DFT results

Formula; Symmetry; System; Theory; Remark; Ballistic conductance ratio G/G_clean (same crystallographic direction)
NTa; P-6m2, #187; isolated 1.3 nm thick (0001) slab, 9 atomic layers, both faces Ta-terminated, with 6.7 H atoms/nm² adsorbed in an ordered layer on the top face, 300 K, current along [1-100]; PBEsol on rescaled r²SCAN geometries; "not checked against measurements; a slightly lower magnetic state may exist; for the clean film: functionals differ widely on its moments"; 0.643
NbP; I4_1md, #109; isolated 1.09 nm thick (112) slab, 10 atomic layers, unlike faces with the top one Nb-terminated, with 3.4 O atoms/nm² adsorbed in an ordered layer on the top face, 300 K, current along [1-10]; RPBE on rescaled r²SCAN geometries; "not checked against measurements; for the clean film: functionals differ widely on its moments"; 0.564